DFT results

Q: What does r²SCAN give for Cl substituting for S in defect chalcopyrite ZnGa2S4 (I-4) (1 in 20)?
A: The substitution energy E_sub is 1.3 eV.

Task: estimate the AM05 result for an Al_Cd center (site 1 of 2) in ordered Cd0.5Zn0.5Te (No. 156) (1 in 8) (remark: doubtful: it includes the strain energy of another functional's geometry).
Answer: substitution energy E_sub 1.0 eV

Q: What does GGA-PBE give for N substituting for P in Zr2Ge2PCl (P4mm) (1 in 4)?
A: The substitution energy E_sub is 1.6 eV.

Q: What does r²SCAN give for substitutional vanadium on the Hf site in HfZrTiN3 (No. 156) (1 in 4) (remark: doubtful: it includes the strain energy of another functional's geometry)?
A: The substitution energy E_sub is 1.2 eV.

Q: What does rev-vdW-DF2 give for a Pb_Sb center in ScGe2SbTe5 (No. 156) (1 in 4) (remark: doubtful)?
A: The substitution energy E_sub is -0.3 eV.

Q: What does GGA-PBE give for a Zn_In center (site 1 of 2) in In2GaSb3 (No. 156) (1 in 8) (remark: doubtful: the cell isn't fully relaxed)?
A: The substitution energy E_sub is 0.2 eV.

Q: What does optB88-vdW give for Si substituting for As in Nb2AsP (Imm2) (1 in 9) (remark: doubtful: it includes the strain energy of another functional's geometry)?
A: The substitution energy E_sub is 0.8 eV.

Q: What does GGA-PBEsol give for a Sb_Ge center in B20 RuGe (No. 198) (1 in 16)?
A: The substitution energy E_sub is 1.0 eV.

Q: What does GGA-PBEsol give for an Al_Si center in ZnSiPAs (No. 9) (1 in 8)?
A: The substitution energy E_sub is 0.2 eV.

Q: What does PET-OMat-S (machine-learned potential) give for a La_Ba center in Ba2TiNbO6 (No. 123) (1 in 6)?
A: The substitution energy E_sub is -0.5 eV.

Task: estimate the DFT-LDA result for a Ge_Al center (site 2 of 4) in Al7P3As4 (No. 5) (1 in 14) (remark: doubtful: it includes the strain energy of another functional's geometry).
Answer: substitution energy E_sub 1.9 eV

Task: estimate the PBE+D3(BJ) result for a Br_Te center in Pt2S2SeTe (No. 6) (1 in 4).
Answer: substitution energy E_sub 0.3 eV